Simulation summary

[r2SCAN with HSE06 band edges] CrVO4-type InPO4 (Cmcm), Zr on In's site (remark: further charges may be stable): (0/+) defect level above the top of the valence band = 3.58 eV, (0/+) defect level below the bottom of the conduction band = 0.88 eV
[r2SCAN+rVV10 with HSE06 band edges] cadmium selenide (#186), Cd-site vacancy, 2b site (1/3, 2/3, 0.25) (remark: further charges may be stable): (2−/−) defect level above the top of the valence band = 0.98 eV, (2−/−) defect level below the bottom of the conduction band = 0.57 eV
[HSE] stibioclaudetite (AsO3Sb) (#14), As self-interstitial (remark: further charges may be stable): (+/3+) defect level above the top of the valence band = 1.83 eV, (+/3+) defect level below the bottom of the conduction band = 2.67 eV, (0/+) defect level above the top of the valence band = 1.99 eV, (0/+) defect level below the bottom of the conduction band = 2.51 eV, (−/0) defect level above the top of the valence band = 2.93 eV, (−/0) defect level below the bottom of the conduction band = 1.56 eV
[r2SCAN with HSE06 band edges] aragonite-type strontium carbonate, O-site vacancy, Wyckoff position 8d at (0.09, 0.03, 0.82): (2−/−) defect level above the top of the valence band = 5.81 eV, (2−/−) defect level below the bottom of the conduction band = 0.64 eV